InGaZnO4 quenched into the amorphous state at 270 K ps⁻¹, Ga atom (bonded to 4 O; 2.19 Å from the defect) at interstitial H (charge -1; as a hydroxyl; nearest metals Ga at 2.2 Å, In at 2.6 Å, In at 2.6 Å, Zn at 2.9 Å and In at 3.4 Å) by HSE06 on r2SCAN geometries (remark: such values missed their lab check; a learned potential made the glass; it may ionize in a larger cell; metals trap two of the electrons, and in HSE06 such forms are almost never as stable as charge +1; the sign means little, as η is near 1) -> ⁷¹Ga quadrupolar coupling constant C_Q -23.0 MHz